Calculations on RuRh₄Al₅ (P4/mmm, #123) with r²SCAN yield a computed band gap E_g of 0.00 eV.

With HSE06, we obtain for the (001) surface of AuInTe2 (I-42m) (6.9 Å film) a computed band gap E_g of 2.29 eV.

With HSE06, we obtain for TiNbGe (P4/nmm, #129) a computed band gap E_g of 0.00 eV.

Calculations on LaRhNiSnSb(100) surface (P4/nmm, #129) (film thickness 6.6 Å) with PBEsol+DMFT yield a computed band gap E_g of 0.00 eV.

Calculations on ordered Mg₀.₅Cd₀.₅Te(010) surface (C2/m, #12) (film thickness 10.5 Å) with BLYP yield a computed band gap E_g of 0.00 eV.

Calculations on CrCo₃S₄ (P4̄3m, #215) with OFR2 yield a computed band gap E_g of 0.00 eV.

With HSE06, we obtain for Pb2HgO2Cl2 (C2/m) a computed band gap E_g of 3.20 eV.

Calculations on LaScI₂Br₂ (Pm, #6) with r2SCAN+D3(BJ) yield a computed band gap E_g of 0.00 eV.

Calculations on the (010) surface of BeCdSe2 (Pmc21) (7.0 Å film) with r²SCAN yield a computed band gap E_g of 2.41 eV.

Calculations on Mg₈LaSb₆ (R3̄, #148) with HSE06 yield a computed band gap E_g of 0.00 eV.

Calculations on Ba₃La₄O₉ (R3, #146) with EV93 yield a computed band gap E_g of 3.52 eV.

With rVV10, we obtain for NbSe2Br2 (C2/m) a computed band gap E_g of 0.56 eV.